Calculated properties

r²SCAN predicts that AgLaO2 (R-3m) has an incompressibility of 99 GPa. r²SCAN gives CaLa2NSn (P4/mmm) an incompressibility of 70 GPa.